Compound & Space group & System & Method & Remark & Result & measured \\
\hline
scheelite-type WBaO4 & - & Ir substituting for W, sublattice concentration 1/4 & LAK & doubtful: it includes the strain energy of another functional's geometry & substitution energy 8.25 eV & - \\
LaNi6Cu6 & C2/m & Co substituting for Ni (12-fold site), 1 in 12 & HSE06 & - & density of states within about 0.4 eV of the Fermi level 0.265 states/eV per atom; spin polarisation near the Fermi level -1.31 %; largest spin moment on one atom 1.882 μB & - \\
InAg3 & C2/m & Ga substituting for In, sublattice concentration 1/8 & MS-B86bl & doubtful: it includes the strain energy of another functional's geometry & substitution energy 0.19 eV & - \\
NiPd4Fe4 & I4/mmm & - & HSEsol & doubtful: the run may have ended in a false, metastable or unconverged electronic or spin state & magnetic moment 1.68 μB per atom & - \\
LiNaTe & Pnma & (010) slab, 4.6 Å thick layer & rSCAN & - & electron affinity 2.13 eV & - \\
W3VN4 & Pmm2 & Bi substituting for W (site 1 of 3), sublattice concentration 1/12 & r2SCAN+SOC & doubtful: it includes the strain energy of another functional's geometry & substitution energy 5.34 eV & - \\
ZnAgCuPt6 & Fmm2 & - & HISS & - & volume 14.8 Å³ per atom & - \\
Ru4LaB4 & P4_2/n & - & HSE06 & - & density of states within about 0.4 eV of the Fermi level 0.390 states/eV per atom & - \\
InAlPAs & I212121 & neutral F interstitial, 32-atom cell & HSE06 & - & calculated widest gap near the Fermi level 1.866 eV; calculated gap between filled and empty levels 0.000 eV & - \\
VHf6As2 & P31m & Ta substituting for Hf (12-fold site), sublattice concentration 1/18 & r²SCAN & - & substitution energy 0.13 eV & - \\
ZrLaSbO6 & P312 & - & HSE06 & doubtful & hole mass (harmonic mean over directions) 2.242 m_e & - \\
Al2BP2As & I-4m2 & (100) surface, 7.3 Å film & optB86b-vdW & - & electron affinity 4.87 eV & - \\
Au5Pd4 & I4/mmm & (100) slab, 8.5 Å thick layer & r²SCAN & - & surface energy 1.57 J/m² & - \\
Al5Rh & I4/mcm & - & PBEsol & - & density of states within about 0.4 eV of the Fermi level 0.343 states/eV per atom & - \\
Sc2SiO5 & I4_1/amd & - & DD-r2SCANH & - & calculated widest gap near the Fermi level 5.794 eV; calculated gap between filled and empty levels 5.794 eV & - \\
CoTiP & Pnma & - & PET-OMat-S (machine-learned potential) & - & volume 12.2 Å³ per atom & - \\
Ti2Co3NiSi3Ge & P1 & - & HSE06 & - & volume 12.7 Å³ per atom & - \\
Al5Ga2N7 & Imm2 & - & LDA & doubtful: it includes the strain energy of another functional's geometry & formation energy -1.49 eV per atom & - \\
PuSb & Fm-3m & (001) surface, 12.3 Å film & optB86b-vdW & - & density of states within about 0.2 eV of the Fermi level 4.430 states/eV per atom; spin polarisation near the Fermi level 97.60 %; largest spin moment on one atom 5.089 μB & - \\
Ni2PdCo & P-6m2 & (11-20) slab, 3.8 Å thick layer & HSE06 & - & work function 4.34 eV & - \\
NiCu3 & R-3m & - & PBEsol & - & elastic constant C33 312.7 GPa; elastic constant C44 52.43 GPa; Poisson's ratio (Hill average) 0.346; longitudinal speed of sound in a polycrystal 5.349 km/s; transverse speed of sound in a polycrystal 2.592 km/s; elastic Debye temperature 389.7 K & - \\
ZnO & Pnma & (100) slab, 14.2 Å thick layer & HSE06 & - & ionization energy 6.75 eV & ZnO (P63mc): ionisation energy 7.3 eV (n-type, photoelectric emission) \\
Zn6TaTi2 & P6/mmm & neutral Ta-on-Zn antisite, 27-atom cell, μi = μi(pure element) & PBEsol & - & formation energy 1.52 eV & - \\
Ga2IrRuSr & I-4m2 & (100) slab, 8.5 Å thick layer & HSE06 & - & work function 3.86 eV & - \\